Simulation summary

According to HSE06, SrPbO2 [C2/c, monoclinic] has a calculated VBM–CBM gap of 2.16 eV.